DFT results

r²SCAN run on Ca2Al3Sn in R-3m finished: volume = 22.5 A^3/atom